DFT results

Within r²SCAN, CaHgO₂ (P6₃/mmc) is found to have a shear modulus μ of 17 GPa and a Young's modulus (Y) of 47 GPa.

TiV47Ga15BC16 (P1) was studied in r²SCAN, where its atomic volume equals 12 Å³/atom.

MoGeSi (P4/nmm) was studied in rev-vdW-DF2, where its crystal density equals 7.57 g cm⁻³, its ΔE vs. competing phases equals 26 meV atom⁻¹ and its DOS(EF) equals 0.12 per eV per atom.

CdBeS₂ (I4̄2d) was studied in HSE06 with spin-orbit coupling where it matters, averaged at 300 K, where its ⟨mh*⟩ (HSE06) equals 0.83 m_0.